First-principles data

SnClF (Pnma, No. 62) by r2SCAN+rVV10 -> energy of formation -1.8 eV/atom